When a single added water, H₂O or 2OH, in amorphous Ga–Zn–O (Ga:Zn = 1:2 at.) is calculated with HISS (remark: a learned potential made the glass; not checked against measurements, and a related check on crystals missed), the standard deviation over sites beside voids of the energy as two hydroxyls less that as the whole molecule is 0.27 eV.